DFT results

With HSE, we obtain for SrCe2O4 (space group Cmcm, orthorhombic) a calculated energy band gap of 1.56 eV. With GGA-PBEsol, we obtain for Ti2Ir3Zn (space group C2/m) a calculated energy band gap of 0.00 eV. With HSE, we obtain for Cd2Zn4(NH2)3F9 (space group Cmc21) a calculated energy band gap of 4.23 eV. Calculations on In2GaAs3 (space group P3m1, trigonal) with r²SCAN+rVV10 yield a calculated energy band gap of 0.08 eV. Calculations on Li5AlHF7 (space group P2_13, cubic) with HSE yield a calculated energy band gap of 7.80 eV. Calculations on Mg31Ti8SnN32 (space group P1, triclinic) with r²SCANh yield a calculated energy band gap of 1.87 eV. Calculations on ZnSi2CN2 (space group P63mc) with r²SCAN+rVV10 yield a calculated energy band gap of 4.20 eV. Calculations on BaSiP2 (space group C2/c, monoclinic) with HSE yield a calculated energy band gap of 1.44 eV. With HSE, we obtain for SnIr2TeS2 (space group P2_1, monoclinic) a calculated energy band gap of 0.28 eV. With r²SCAN, we obtain for Rb2PdGeO4 (space group P4_2/n, tetragonal) a calculated energy band gap of 0.84 eV. With r²SCAN, we obtain for Al3F11 (space group I41/amd) a calculated energy band gap of 4.62 eV. Calculations on Ni-diopside (CaNiSi2O6) with r²SCAN yield a calculated energy band gap of 3.42 eV. With r²SCAN, we obtain for Co3GeAs2 (space group Pnma, orthorhombic) a calculated energy band gap of 0.00 eV. Calculations on Ba7Sr6Cd(O2)14 (space group P-1, triclinic) with DD-r²SCANH with spin-orbit coupling yield a calculated energy band gap of 6.06 eV. With HSE, we obtain for Nb6I13F (space group Aea2, orthorhombic) a calculated energy band gap of 0.97 eV. Calculations on TlCa23Zr3TaO32 (space group Fmm2, orthorhombic) with r²SCAN0 yield a calculated energy band gap of 4.74 eV.